HSE06, on the structure from r²SCAN, of the electrons alone, at long wavelengths run on yttrium fluoride [Pm-3m] finished: HSE06 birefringence = 0.000, refractive index n (HSE06) = 1.354; vs measured: YF3 (Pnma): refractive index = 1.46 (at 2500 nm)